formula; space group; system; functional; DOS within ~0.2 eV of E_F [states/eV per atom]
monoclinic PtTaSe3Te; Cm; -; r2SCAN+D3(BJ)-ATM; 0.557
tetragonal CuRh2MgB; P4/mmm; at the lattice parameters of MgRh2PtB; DFT-LDA; 0.204